{"formula": "orthorhombic SnMg₂SiN₄", "sg": "Pmn2₁", "xc": "HSE06 with spin-orbit coupling, on the junction's k-mesh", "theoretical SOC-included band gap of the junction's host crystal [eV]": 3.06}